DFT-HSE06 gives SrMnF6 (No. 225) a calculated band gap of 5.8 eV.
r2SCAN+rVV10 predicts that C13H10CdFNO5 (No. 2) has an electrons per atom (filled shells, C 2p) of 2.6, a band centre from the valence band top (filled shells, C 2p) of -4.67 eV, an electrons per atom (filled shells, O 2p) of 4.8, a band centre from the valence band top (filled shells, O 2p) of -3.00 eV, an electrons per atom (filled shells, F 2p) of 5.3 and a band centre from the valence band top (filled shells, F 2p) of -5.32 eV.
DFT-r2SCAN predicts that ZrIrBi (F-43m) has an elastic constant (C11) of 232 GPa, an elastic constant (C12) of 103 GPa and an elastic constant (C44) of 61.7 GPa.
DFT-r2SCAN predicts that Ni6IrZn (P4/mmm) has a mean interband ε2 from 800 to 2500 nm of 56.
DFT-r2SCAN gives Mg3Au4Al2 (No. 12) a field gradient Vzz (Al) of -1.70 ×10²¹ V/m², a field gradient's asymmetry (Al) of 0.05, a quadrupole coupling size (Al) of 6.03 MHz and a highest NQR line (Al) of 1.81 MHz.
DFT-HSE06 gives NiGaS2 (No. 115) a calculated band gap of 1.1 eV.
DFT-r2SCAN predicts that TbIr2Ge2 (No. 129) has an interband ε2 (0.5 eV) of 41, an interband ε2 (0.75 eV) of 29, an interband ε2 (1 eV) of 39, an interband ε2 (1.25 eV) of 30, an interband ε2 (1.5 eV) of 22 and an interband ε2 (2 eV) of 16.
r2SCAN+rVV10 predicts that C13H10Cl2O3S (P-1) has a volume of 11 Å³/atom.
r2SCAN+U gives V(SO4)2 (P1) a magnetisation of 0.081 T.
r2SCAN+U gives LiU2O6 (No. 34) an energy above hull of 69 meV/atom and a density of 7.47 g/cm³.
r2SCAN shifted to the HSE06 gap gives Ag3Rh(PO4)2 (C2/m) an onset of direct absorption at 1 per μm of 3.45 eV, a calculated onset above band gap of 0.49 eV, an onset of direct absorption at 10 per μm of 4.01 eV, a direct absorption at 589 nm of 0.00 per μm and an efficiency of an ideal solar cell 0.5 μm thick by direct absorption of 1.1 %.
DFT-r2SCAN predicts that Zr3TiZn2 (No. 65) has a calculated band gap of 0.0 eV.
DFT-HSE06 predicts that CsBaPaO4 (No. 107) has a calculated band gap of 5.0 eV.
r2SCAN+rVV10 gives Rb2K3BaBr6 (No. 12) a mean Bader basin volume (Rb) of 29.6 Å³, a mean Bader basin volume (K) of 22.3 Å³, a mean Bader basin volume (Ba) of 34.9 Å³ and a mean Bader basin volume (Br) of 47.5 Å³.
r2SCAN+rVV10 predicts that NbBS (No. 166) has a states at the Fermi level of 0.19 per eV per atom.
DFT-r2SCAN gives Sr2AuSn (P4/mmm) a reflectance (450 nm) of 41 %, a reflectance (550 nm) of 45 %, a reflectance (633 nm) of 60 % and a reflectance (650 nm) of 61 %.
r2SCAN+rVV10 gives K2OsO2Br4 (No. 139) a hole mass (in the ab plane) of 1.4 m_e.
r2SCAN+rVV10 gives Hf2Sb2S7 (No. 44) a density of 4.90 g/cm³.
DFT-r2SCAN predicts that SrPdSnGe2 (No. 107) has a calculated band gap with spin-orbit coupling of 0.00 eV.
DFT-r2SCAN predicts that PdPt2Sn4 (No. 166) has a mean Bader charge (Pd) of -0.52 e, a mean Bader charge (Pt) of -1.19 e and a mean Bader charge (Sn) of 0.73 e.
r2SCAN+rVV10 predicts that Np(HF2)F4 (C2/m) has a hole mass (at 18° from the normal to the bc plane) of 22 m_e.
r2SCAN+rVV10 predicts that C15H13ClN2O (P21) has a quadrupole coupling size (Cl) of 67.4 MHz and a highest NQR line (Cl) of 33.8 MHz.
DFT-r2SCAN gives MgTiCu4Zn2 (P4/mmm) (remark: metallic, and in good metals electrons carry most of the heat) a bulk over shear modulus of 2.56, a longitudinal sound speed of 5.03 km/s, a transverse sound speed of 2.55 km/s, a mean sound speed of 2.86 km/s, a Debye temperature of 358 K and a minimum lattice thermal conductivity of 1.0 W/(m K).
DFT-r2SCAN predicts that Cr5RhIr6 (No. 71) has a volume of 14 Å³/atom.